First-principles data

Rb2NaP in P63/mmc by hybrid DFT (HSE06) -> effective mass of electrons 0.17 m₀
orthorhombic AgScBaS₂Se in Cmcm, #63 by HISS -> effective mass of electrons 0.74 m₀
trigonal AlSiS₃ in P3̄1m, #162 by rev-vdW-DF2 -> effective mass of electrons 0.25 m₀
SrAl2S4 in I422 by HSE12 -> effective mass of electrons 0.53 m₀
rhombohedral potassium hexafluoroiridate(V) (KIrF₆) in R3̄m, #166 by HISS (remark: doubtful) -> effective mass of electrons 6.86 m₀
NaLiSeO4 in I-4 by r2SCAN+D3(BJ) -> effective mass of electrons 0.64 m₀
Sr2TeBr2 in R-3m by r2SCAN+D3(BJ) -> effective mass of electrons 0.60 m₀
monoclinic AgCuLiCsBr₄ in C2, #5 by BLYP -> effective mass of electrons 0.62 m₀
monoclinic Au₂RbCsSSe in Pm, #6 by DFT (r2SCAN) -> effective mass of electrons 0.31 m₀
monoclinic Cd₂Ge₂PAs₃ in C2, #5 by rSCAN -> effective mass of electrons 0.03 m₀
trigonal Mg₈Hg₄Te₇SSe₄ in P3m1, #156 by DFT (PBEsol) -> effective mass of electrons 0.05 m₀
tetragonal Cs₂GeCl₅I in I4mm, #107 by DFT-LDA -> effective mass of electrons 0.48 m₀